{"formula": "α-quartz SiO2(0001) with 9.7 F per nm²", "case": "C atom (bonded to 3 H and O) of intact adsorbed MeOH, coverage 0.70 per nm²", "xc": "PBEsol ΔSCF on r2SCAN+rVV10 geometries", "remark": "not checked against measurements", "C 1s ΔBE vs. C bonded to 3 H and O in MeOH gas [eV]": 0.53}